Simulation summary

HSEsol gives BaGa2Ge2 (010) in #63 (10.7 Å film) a vacuum work function of 3.5 eV.
DFT (r2SCAN) gives MgTaRuIr (110) in #216 (6.6 Å film) a vacuum work function of 4.4 eV.
DFT (PBEsol) gives Cs3RbNa2As2 (11-20) in #156 (8.1 Å film) (remark: doubtful) a vacuum work function of 2.3 eV.
DFT (PBEsol) predicts that the (100) surface of Ti3GaC in P4/mbm (5.8 Å film) has a vacuum work function of 2.7 eV.
HSEsol predicts that the (110) surface of NbV4W5 in P4/mmm (8.7 Å film) has a vacuum work function of 5.0 eV.
vdW-DF-cx predicts that the (10-11) surface of Ta2N in P-31m (6.7 Å film) has a vacuum work function of 3.1 eV.
hybrid DFT (HSE06) gives MgRh2 (10-10) in #194 (4.4 Å film) a vacuum work function of 4.1 eV.
DFT (r2SCAN) gives the (11-20) surface of Mn2AuC in R-3m (4.3 Å film) (remark: doubtful) a vacuum work function of 4.2 eV.
DFT (PBEsol) gives SrMgAl4 (10-10) in #191 (12.0 Å film) a vacuum work function of 4.1 eV.
DFT (r2SCAN) predicts that Hf3PTe3 (010) in #11 (9.6 Å film) has a vacuum work function of 4.2 eV.
HSEsol predicts that Zr2Ir6B (111) in #225 (13.9 Å film) has a vacuum work function of 5.4 eV.
hybrid DFT (HSE06) predicts that the (110) surface of Fe2PtPdNi2 in P4/mmm (5.6 Å film) has a vacuum work function of 4.5 eV.